HSE06 on r²SCAN geometries predicts that an O atom (neighbours Ga at 1.83 Å (which has 4 O), Ga at 1.87 Å (5 O), In at 2.22 Å (5 O); 3.32 Å from the defect) at an O vacancy (charge 0; the missing O was bonded to 2 In and 1 Zn; nearest metals In at 1.8 Å, In at 1.9 Å, Zn at 2.0 Å, Ga at 3.0 Å and Zn at 3.4 Å) in a-InGaZnO<sub>4</sub> obtained at a quenching rate of 3 K ps⁻¹ (remark: such values missed their lab check; a learned potential made the glass) has a nuclear quadrupole coupling constant C_Q of ¹⁷O of 5.13 MHz and a quadrupolar asymmetry of 0.77.